DFT results

Formula & System & Method & Remark & Result \\
\hline
interstitial C near the polar-face SiO₂/4H-SiC interfaces, model 3 & 1.3 Å from interface 1 on the amorphous SiO₂ side, Si face (0001) of 4H-SiC, q = +2: 1 O + 1 Si bonds, q = -2: 1 O + 2 Si bonds & HSE06 & one site in one model & total spin moment in charge state -1 1 μB; nearest-neighbor distance of the C atom, to O, charge state -1 1.336 angstrom; IAO-based partial atomic charge on C at total charge -1 -0.39 e; largest atomic Hirshfeld spin population, on C, charge state -1 0.51 μB \\
O_i near the a-HfO₂/a-Al₂O₃ interface & interface 1, depth 1.8 Å into a-HfO₂, CN(Al) = 2 and CN(O) = 1 for charge +2, CN(Al) = 4 for charge -2 & HSE06 & one site in one model; its depth differs with its charge & total spin moment in charge state -2 0.00 μB; nearest-neighbor distance of the O atom, to Al, charge state -2 1.790 angstrom; IAO-based partial atomic charge on O at total charge -2 -0.90 e \\
interstitial H near the interface of amorphous Al2O3 on ZnO(11-20) & 1.8 Å into the amorphous Al2O3 from interface 1, bonded to 1 O at charge +1, bonded to 1 Al at charge -1 & HSE06 & one site in one model & total spin moment in charge state -1 0.00 μB; nearest-neighbor distance of the H atom, to Al, charge state -1 1.801 angstrom; IAO-based partial atomic charge on H at total charge -1 -0.29 e \\
Ge-site vacancy close to the SiO₂/Si₀.₂₅Ge₀.₇₅(001) interface with relaxed Si₀.₂₅Ge₀.₇₅ & 9.0 Å into Si₀.₂₅Ge₀.₇₅ from interface 2, local environment 3 Ge + 1 Si & HSE06 & one site in one model & total spin moment in charge state -3 1 μB; minimum Ge–Ge distance across the vacancy (q = -3) 3.09 angstrom; largest atomic Hirshfeld spin population, on Si, charge state -3 0.28 μB \\
V_O–F complex near the a-Al₂O₃/1L-MoS₂ interface & z = 1.5 Å into amorphous Al₂O₃, with z = 0 at interface 1 & HSE06+D3(BJ) & one site in one model & total spin moment in charge state +1 0.00 μB; nearest-neighbor distance of the F atom, to Al, charge state +1 1.795 angstrom; IAO-based partial atomic charge on F at total charge +1 -0.51 e \\
an As vacancy with added 2 H near the interface of Al2O3 on Ga-terminated GaAs(001) & 1.7 Å into the GaAs from interface 1, the upper cation-terminated (001) face of GaAs against Al2O3 & HSE06 & one site in one model & total spin moment in charge state 0 1 μB; largest atomic Hirshfeld spin population, on Ga, charge state 0 0.21 μB \\
interfacial N dangling bond backed by two Si and one Ga, with H added, in Si₃N₄ on the polar faces of GaN & a-Si₃N₄/GaN(0001) Ga-face, interface 1, 1.1 Å into the a-Si₃N₄ & HSE06 & one site in one model & total spin moment in charge state 0 0.00 μB \\
O vacancy near the o-HfO₂(100)/a-SiO₂ interface & 1.8 Å on the HfO₂ (orthorhombic) side of interface 2, site bonded to 3 hafnium atoms & HSE06 & one site in one model & total spin moment in charge state -2 0.00 μB; minimum Hf–Hf distance across the vacancy (q = -2) 3.10 angstrom \\
V_O + 2 F near the a-La₂O₃/a-HfO₂ interface & z = 0.5 Å into amorphous HfO₂, with z = 0 at interface 1 & HSE06 & one site in one model; its depth differs with its charge & total spin moment in charge state +3 1 μB; largest atomic Hirshfeld spin population, on O, charge state +3 0.47 μB \\
one additional Ir atom in an amorphous SiOₓ network with x = 1.5 & charge state -1, ground-state site in each structural model, averaged over models & r2SCAN & the glass is a bond-switching model & net magnetic moment (spin) 0.0 μB \\
a Si vacancy with added H near the interface of HfO2 on Si(001) & 3.1 Å into the Si from interface 1, the upper (001) face of Si against HfO2 & HSE06 & one site in one model; the passivant doesn't stay bonded at the defect; its rebonding leaves an atom further out short of a bond; its depth differs with its charge & total spin moment in charge state +3 0.00 μB; nearest-neighbor distance of the H atom, to O, charge state +3 0.962 angstrom; IAO-based partial atomic charge on H at total charge +3 0.40 e \\
Au on Si's site with added H near the interface of SiO2 on Si(001) & 3.6 Å into the Si from interface 1 & HSE06 & one site in one model & total spin moment in charge state -1 1 μB; largest atomic Hirshfeld spin population, on Au, charge state -1 0.20 μB \\
H atom at an interstitial site inside a suspended 1T-ZrSe₂ monolayer & - & HSE06 & the same atoms are lower as another defect; such sites, shapes and spins missed their lab check & spin magnetic moment per supercell, charge state +1 0.0 μB; shortest H–Se bond length, charge state +1 1.51 angstrom; QB(H) at q = +1 -0.19 e; spin magnetic moment per supercell, charge state -1 0.0 μB; shortest H–Zr bond length, charge state -1 2.07 angstrom; QB(H) at q = -1 -0.49 e \\
an O vacancy with added NH near the interface of amorphous La2O3 on amorphous SiO2 & 1.8 Å into the amorphous La2O3 from interface 1 & HSE06 & one site in one model & total spin moment in charge state 0 0.00 μB \\
•N≡Ga3 dangling bond with an added F, near the interface of SiO₂ on polar-face GaN & d = 1.1 Å into GaN, interface 2: N-polar GaN(0001̄)/SiO₂ & HSE06 & one site in one model & total spin moment in charge state 0 0.00 μB; nearest-neighbor distance of the F atom, to N, charge state 0 1.422 angstrom; IAO-based partial atomic charge on F at total charge 0 -0.18 e \\
V_O–2H complex near the a-Al₂O₃/β-Ga₂O₃(2̄01) interface & site 3.3 Å deep in the β-Ga₂O₃ layer from interface 1 & HSE06 & one site in one model; the passivant doesn't stay bonded at the defect & total spin moment in charge state +3 1 μB; largest atomic Hirshfeld spin population, on Ga, charge state +3 0.26 μB \\
P on Si's site with added H near the interface of HfO2/SiO2 on Si(001) & distance from interface 1 2.1 Å, within Si, upper (001) face adjoining SiO₂ & HSE06 & one site in one model & total spin moment in charge state +1 1 μB; largest atomic Hirshfeld spin population, on Si, charge state +1 0.34 μB \\
substitutional W on an Zn site with added H near the amorphous HfO₂/amorphous InGaZn₄O₇ interface & z = 0.3 Å into amorphous HfO₂, with z = 0 at interface 1 & HSE06 & one site in one model & total spin moment in charge state +3 0.00 μB \\
O_i near the Al₂O₃/Al₀.₂₅Ga₀.₇₅N(0001) interface & 5.9 Å into the Al0.25Ga0.75N from interface 1, the Ga face, (0001), of Al0.25Ga0.75N against Al2O3, bonded to 1 Al + 3 Ga at charge +2, bonded to 1 Al + 2 Ga at charge -2 & HSE06 & one site in one model; the defect moves or rebonds away from this site & total spin moment in charge state +2 2 μB; nearest-neighbor distance of the O atom, to Al, charge state +2 1.898 angstrom; IAO-based partial atomic charge on O at total charge +2 -0.74 e; largest atomic Hirshfeld spin population, on N, charge state +2 0.79 μB \\
interstitial H atom near the interface of Al₀.₅Ga₀.₅N strained in-plane to GaN(0001) & 6.3 Å into Al₀.₅Ga₀.₅N from interface 1, Ga-face (0001) GaN against Al₀.₅Ga₀.₅N, bonded to 1 Ga + 1 N at charge +1 and to 1 Al + 2 Ga at charge -1 & HSE06 & one site in one model; the H stays a proton, with its electrons on the stack's own atoms & total spin moment in charge state 0 1 μB; nearest-neighbor distance of the H atom, to N, charge state 0 1.063 angstrom; IAO-based partial atomic charge on H at total charge 0 0.19 e; largest atomic Hirshfeld spin population, on Ga, charge state 0 0.32 μB \\
O_i near the SiO₂/Si₀.₇₅Ge₀.₂₅(001) interface, Si₀.₇₅Ge₀.₂₅ strained to Si & 3.7 Å deep in a-SiO₂ from interface 2, 1 O + 1 Si bonded in charge state 0, 2 Si bonded in charge state -2 & HSE06 & one site in one model; the defect moves or rebonds away from this site & total spin moment in charge state -2 0.00 μB; nearest-neighbor distance of the O atom, to Si, charge state -2 1.683 angstrom; IAO-based partial atomic charge on O at total charge -2 -0.94 e \\
one CO molecule on free-standing monolayer 1H-MoS₂ with a hole of one ring (three Mo and three S columns) & chemisorbed & RPBE-D3(0) on r²SCAN+rVV10 geometries & one such state, which may not be the lowest & net spin moment 2 μB \\
single F atom on free-standing 1L h-BN with a 5-7-7-5 Stone–Wales defect & the relaxed defect's two sides differ, and one is called the upper, at its deepest site & RPBE-D3(0) on r²SCAN+rVV10 geometries & bonds of the sheet break open; new bonds form within the sheet; the atom heals the defect & net spin moment 1 μB \\
missing In atom near the interface of an Al₂O₃ film on In₀.₅Ga₀.₅As(110) & 2.6 Å into the In₀.₅Ga₀.₅As from interface 2, lower (110) In₀.₅Ga₀.₅As surface against Al₂O₃, 4 As nearest neighbours & HSE06 & one site in one model; the defect moves or rebonds away from this site; a charge may be bound only by the small cell & total spin moment in charge state -3 0.00 μB; minimum As–As distance across the vacancy (q = -3) 3.47 angstrom \\
substitutional nitrogen (N_O) near the interface in an amorphous Al₂O₃-on-InGaZn₄O₇ stack, both layers amorphous & distance to interface 1 = 2.3 Å, in a-Al₂O₃, Al coordination number 4 & HSE06 & one site in one model & total spin moment in charge state -1 0.00 μB; nearest-neighbor distance of the N atom, to Al, charge state -1 1.807 angstrom; IAO-based partial atomic charge on N at total charge -1 -1.16 e \\
one Br atom on free-standing graphene with a divacancy rebuilt as three pentagons and three heptagons & at the transition state for permeation & RPBE-D3(0) on r²SCAN+rVV10 geometries & bonds of the sheet break open & net spin moment 0.17 μB \\
interstitial O at the interfaces of SiO₂ on both polar surfaces of Al₀.₂₅Ga₀.₇₅N & 0.5 Å into the amorphous SiO2 from interface 2, the N face, (000-1), of Al0.25Ga0.75N against SiO2, bonded to 1 Ga + 1 Si at charge +2, bonded to 1 Ga + 1 Si at charge -2 & HSE06 & one site in one model; the defect moves or rebonds away from this site & total spin moment in charge state 0 0.00 μB; nearest-neighbor distance of the O atom, to Si, charge state 0 1.578 angstrom; IAO-based partial atomic charge on O at total charge 0 -0.85 e \\
an O vacancy with added NH near the interface of orthorhombic Hf0.5Zr0.5O2(100) on amorphous Al2O3 & 0.0 Å into the amorphous Al2O3 from interface 1 & HSE06 & one site in one model; the passivant doesn't stay bonded at the defect & total spin moment in charge state +2 0.00 μB \\